Simulation summary

crystal, space group, case, functional, remark, result
Cu₁₆PbSi₇O₂₄, Pm, -, B3LYP, -, density ρ 4.53 g/cm3; energy relative to the most stable decomposition products 155 meV atom⁻¹
Tl₁₂Sr₄Li, Im3̄m, -, r²SCAN, -, net magnetization 0.00 μB/atom
Mg₃Gd₄CaLi₃NaSi₄O₁₆F₈, C2, -, "r²SCAN+U, at the ground state's structure", -, predicted Ce³⁺ 5d level position below the host CBM 0.72 eV
Ti13Re3Pt16N6, Pm-3m, no spin, r²SCAN, -, volume 13.5 Å^3/atom
CaTe₂O₇, Imma, point defect Cuᵢ, r²SCAN, may include the filling of a band, Cu binding energy (one added atom) -0.09 eV
Al2Si34C35O, Fmm2, -, "derived from HSE06, and from the study of doping limits (r²SCAN, against HSE06's band edges)", -, doping-limit window width 0.54 eV
In₂CaAs₂, P6₃/mmc, (101̄0) facet, r²SCAN+rVV10, -, electron work function 3.60 eV
LiEuAs, Pnma, (102) surface, r²SCAN, "on (102), N next to Eu and Li, H to As", "EFS(NH₃ dissociation, adjacent fragments, r²SCAN) -0.31 eV"
Ag₄Pt₅B, P31m, "(0001) facet, slab: large", RPBE, -, DFT-RPBE adsorption energy E_ads of C 3.14 eV; RPBE adsorption energy of CH₃ 1.08 eV; RPBE adsorption energy of C relative to that of CH₃ 2.06 eV
MoSiN3H, R3m, -, HSE, -, theoretical band-gap energy 2.53 eV
TaY₆O₁₂, R3̄, -, r²SCAN, -, highest magnetic moment on any atom 0.16 Bohr magnetons; volume magnetization μ0M 0.05 T; absolute spin polarisation at the Fermi level 100 %; energy of the lowest non-ferromagnetic order relative to the ferromagnetic state 15 meV per magnetic atom
Zr₈ZnN₄, I4/m, -, r²SCAN, -, bulk elastic modulus 145 GPa